Calculated properties

Q: What does r²SCAN+D3(BJ) give for Li2AlGaI8 (C2) (remark: doubtful: it includes the strain energy of another functional's geometry)?
A: The excess enthalpy over a mechanical mixture of I-4 LiGaI4 and I-4 LiAlI4 is 0.056 meV/atom.